At the vdW-DF2 level, a (10-10)-oriented Ca2MgAg3 surface [No. 164] (8.7 Å film) (remark: doubtful) shows an electronic DOS in a window of about ±0.2 eV centered on the Fermi energy of 0.567 states/eV per atom. At the r2SCAN level, sulfur replacing boron (S_{B}) in TbIr3B2 [No. 191] (1 in 12) (remark: doubtful: it includes the strain energy of another functional's geometry) shows an energy of substitution of 1.5 eV. At the PBEsol level, a (001)-oriented Au3Sn2Ge2 surface [No. 12] (18.7 Å film) shows a γ_surf of 0.9 J/m^2. At the r²SCAN+SOC level, a (110)-oriented Ta5W3 surface [No. 123] (6.8 Å film) shows a computed E_gap of 0.0 eV. At the HSE06 level, a (100)-oriented KNa2VO4 surface [No. 121] (14.3 Å film) shows a ⟨d_NN⟩ of 1.972 Å, a film thickness (nucleus to nucleus) of 13.23 Å and a smallest interatomic separation of 1.678 Å. At the r²SCAN+rVV10 level, ZrAgZnSn [No. 47] shows an electronic DOS in a window of about ±0.4 eV centered on the Fermi energy of 0.333 states/eV per atom. According to TPSSh, silicon replacing oxygen (Si_{O}) (6-fold site) in potassium niobate [No. 38] (1 in 18) (remark: doubtful) has a computed largest energy gap near the Fermi level of 1.135 eV. According to HSE03, Hf substituting for La (site 3 of 3) in BaLa5Sb6 [C2/m] (1 in 15) has an electronic DOS in a window of about ±0.4 eV centered on the Fermi energy of 0.320 states/eV per atom.